DFT results

Q: What does PBEsol+DMFT give for tetragonal PtMn in P4/mmm (-0.8% strain applied along the [001] axis)?
A: The highest long-lived on-site d-electron moment in the paramagnetic (PM) phase is 3.935 μ_B and the highest instantaneous on-site magnetic moment of the d electrons is 4.040 μ_B.

Q: What does PBEsol+DMFT give for MgVCl6 in R-3 (on the lattice of MgCrCl6)?
A: The highest long-lived on-site d-electron moment in the paramagnetic (PM) phase is 1.057 μ_B and the highest instantaneous on-site magnetic moment of the d electrons is 1.692 μ_B.